* (101) surface of α-cristobalite SiO₂ with 4.9 Q³ silanols/nm², band of the bend of OH bonded to Si (mixed with the rock of CH3 bonded to C; the highest in wavenumber of 3 such; one mode per cell) at the reacting site after the step O-H* + Mo(NtBu)2(NMe2)2 → O-Mo(NtBu)2(NMe2)* + HNMe2, 1.6 nm² cell: rev-vdW-DF2 (remark: not checked against measurements; the product may have lower forms) infrared intensity (per cell, field normal to the surface) 300 km/mol
* hydroxyl-covered (0001) face of alpha-Al₂O₃ with 15.3 bridged OH groups/nm², band of the O-H stretch of OH bonded to two Al (one mode per cell) at the reacting site after the step O-H* + Hf(MeCp)2Me(OMe) → O-Hf(MeCp)2(OMe)* + CH4, 1.4 nm² cell: rev-vdW-DF2 (remark: not checked against measurements; the product may have lower forms) infrared intensity (per cell, field normal to the surface) 22 km/mol
* β-Si₃N₄(0001) surface terminated with 6.0 NH₂ and 6.0 NH per nm², band of the antisymmetric deformation of CH3 bonded to O (mixed with the antisymmetric deformation of CH3 bonded to C; 2 modes per cell) at the reacting site after the step N-H* + Hf(MeCp)2Me(OMe) → N-Hf(MeCp)2(OMe)* + CH4, 1.5 nm² cell: rev-vdW-DF2 (remark: not checked against measurements; the product may have lower forms) infrared intensity (per cell, field normal to the surface) 5.4 km/mol
* otherwise H-passivated (110) surface of Si, band of the Si-H stretch of SiH3 bonded to Si (one mode per cell) at the reacting site after the step SiH3Cl(g) → SiH3* + Cl* (at two bonded surface atoms (bare Si and bare Si)), 1.3 nm² cell: DFT-PBEsol (remark: not checked against measurements; the product may have lower forms; rough, from few k-points) infrared intensity (per cell, summed over both in-plane directions) 160 km/mol
* hydroxylated m-HfO₂(1̄11) surface (OH coverage: 2.3 nm⁻² terminal, 2.3 nm⁻² bridging), band of the rock of CH3 bonded to N (the 2nd highest in wavenumber of 3 such; one mode per cell) at the reacting site after the step O-H* + SiMe2(NMe2)2 → O-SiMe2(NMe2)* + HNMe2, 1.3 nm² cell: rev-vdW-DF2 (remark: not checked against measurements; the product may have lower forms) infrared intensity (per cell, field normal to the surface) 0.6 km/mol